An O atom (of a hydroxyl; neighbours Ga at 1.86 Å (which has 4 O), In at 2.09 Å (6 O); H at 1.034 Å; 1.03 Å from the defect) at interstitial H (charge +1; as a hydroxyl; nearest metals Ga at 2.5 Å, Ga at 2.5 Å, In at 2.6 Å, Ga at 2.7 Å and In at 3.1 Å) in amorphous In-Ga-Zn oxide (In:Ga:Zn = 2:2:1) (1 eV broadening, energy scale calibrated to ZnO's measured peak) was studied in LAK with a full core hole on r2SCAN geometries (remark: such values missed their lab check; a learned potential made the glass), where its O K-edge XANES onset energy at σ = 0.25 Mb equals 533.43 eV, its center of mass of the O K-edge XAS spectrum between 528 and 548 eV equals 539.79 eV, its energy of the 1st of 4 peaks in the oxygen K-edge X-ray absorption spectrum equals 534.7 eV, its hν at the 2nd of 4 O K-edge absorption maxima equals 537.4 eV, its O K-edge absorption peak energy (3rd of 4 peaks) equals 540.3 eV and its O K-edge XANES peak energy (peak 4 of 4) equals 543.1 eV.
Within r2SCAN with a full core hole, an O atom (neighbours In at 2.13 Å (which has 5 O), In at 2.21 Å (5 O), In at 2.22 Å (6 O), In at 2.23 Å (6 O)) in a-In-Zn-O (cation ratio In:Zn = 5:1) (defect-free, quenched sample 7, 1 eV broadening, energy scale calibrated to ZnO's measured peak) (remark: such values missed their lab check; a learned potential made the glass) is found to have an O K-edge XANES onset energy at σ = 0.25 Mb of 531.54 eV, a center of mass of the O K-edge XAS spectrum between 528 and 548 eV of 538.35 eV, an energy of the 1st of 3 peaks in the oxygen K-edge X-ray absorption spectrum of 533.3 eV, a hν at the 2nd of 3 O K-edge absorption maxima of 539.1 eV and an O K-edge absorption peak energy (3rd of 3 peaks) of 543.9 eV.